Computed values

rhombohedral Ag$_{3}$PdCl$_{8}$ in R$\bar{3}$m by r²SCAN+rVV10 -> 4d orbital population per Ag atom (occupied states) 9.8, Ag 4d-band center vs. E$_{F}$ (occupied states) -2.53 eV, 4d orbital population per Pd atom (occupied states) 8.2, Pd 4d-band center vs. E$_{F}$ (occupied states) -4.82 eV, 3p orbital population per Cl atom (occupied states) 5.4, Cl 3p-band center vs. E$_{F}$ (occupied states) -3.06 eV
Cs3Pu2Cl9 in R-3c by r²SCAN+U -> 5p orbital population per Cs atom (occupied states) 6.0, DOS-weighted average of E − E$_{VBM}$ over occupied Cs 5p states -7.59 eV, 6d orbital population per Pu atom (occupied states) 1.8, 5f orbital population per Pu atom (occupied states) 5.2, DOS-weighted average of E − E$_{VBM}$ over occupied Pu 5f states -0.60 eV, 3p orbital population per Cl atom (occupied states) 5.5
tetragonal ScMn$_{2}$Sn$_{2}$ in I4/mmm by r2SCAN -> 5p orbital population per Sn atom (occupied states) 3.4, Sn 5p-band center vs. E$_{F}$ (occupied states) -3.20 eV
orthorhombic Sr$_{5}$Pb$_{4}$ in Pnma by r2SCAN -> 6s orbital population per Pb atom (occupied states) 1.8, Pb 6s-band center vs. E$_{F}$ (occupied states) -8.10 eV, 6p orbital population per Pb atom (occupied states) 3.7, Pb 6p-band center vs. E$_{F}$ (occupied states) -1.17 eV
orthorhombic Nb$_{2}$WO$_{7}$F in Cmmm by r²SCAN+U -> 2p orbital population per F atom (occupied states) 5.5, F 2p-band center vs. E$_{F}$ (occupied states) -7.08 eV
SnSbTe2 in P4/mmm by r²SCAN+rVV10 -> 5s orbital population per Sn atom (occupied states) 1.9, Sn 5s-band center vs. E$_{F}$ (occupied states) -6.81 eV, 5p orbital population per Sn atom (occupied states) 2.0, 5s orbital population per Sb atom (occupied states) 1.9, Sb 5s-band center vs. E$_{F}$ (occupied states) -9.18 eV, 5p orbital population per Sb atom (occupied states) 3.0
monoclinic AgW$_{3}$O$_{9}$F in Cc by r2SCAN -> 4d orbital population per Ag atom (occupied states) 9.8, DOS-weighted average of E − E$_{VBM}$ over occupied Ag 4d states -1.14 eV, 5d orbital population per W atom (occupied states) 3.0, DOS-weighted average of E − E$_{VBM}$ over occupied W 5d states -5.45 eV, 2p orbital population per O atom (occupied states) 4.8, DOS-weighted average of E − E$_{VBM}$ over occupied O 2p states -3.82 eV
rhombohedral NaZnIn(SO$_{4}$)$_{3}$ in R3c by r2SCAN -> 3p orbital population per S atom (occupied states) 1.2, DOS-weighted average of E − E$_{VBM}$ over occupied S 3p states -6.11 eV, 2p orbital population per O atom (occupied states) 4.9, DOS-weighted average of E − E$_{VBM}$ over occupied O 2p states -2.85 eV